First-principles data

| Formula | Symmetry | Method | Nearest-neighbor distance averaged over Ti atoms [Å] |
|---|---|---|---|
| NaBiTi2O6 | C2/m | DFT (PBE) | 1.739 |